WCl2 (Cmce): theory against experiment

Formation energy. In the lab it is -250.8 kJ/mol, or -0.8665 eV/atom (formation enthalpy, 298 K), -257.3 kJ/mol, or -0.8889 eV/atom (formation enthalpy, 298 K), -256 kJ/mol, or -0.884 eV/atom (formation enthalpy) and -257.32 kJ/mol, or -0.88898 eV/atom (formation enthalpy, single crystal, 298 K, combustion calorimetry). Calculations give -0.93 eV/atom with r2SCAN.

Density. In the lab it is 5.436 g/cm³ (298 K). Calculations give 5.25 g/cm³ with r2SCAN.